## SrCuF$_4$ (I4/mcm)
DFT-r2SCAN results
formation energy from the elements: -3.06 eV per atom

## LaZrAs (I4/mmm)
r²SCAN+rVV10 results
volume per atom: 24.7 Å³/atom

## NiAs-type chromium monotelluride (P6$_3$/mmc)
DFT-PBE results
largest local moment: 3.65 μB
magnetic polarization J: 0.97 T
magnitude of the spin polarisation of the Fermi-level density of states: 39 %
E(lowest non-FM order) − E(FM): 18 meV per magnetic atom
measured: ordered moment = 2.45 μB (NiAs type, for Cr), saturation magnetisation = 0.31 T (NiAs type, 293 K)

## NbMnRu2 (Fm-3m)
DFT-PBE results
formation energy from the elements: -0.15 eV per atom